DFT results

Ba5Pd2Zn5 in C2/m | r²SCAN | field gradient Vzz (Pd): 5.95 ×10²¹ V/m² | field gradient's asymmetry (Pd): 0.32 | quadrupole coupling size (Pd): 94.9 MHz | highest NQR line (Pd): 27.9 MHz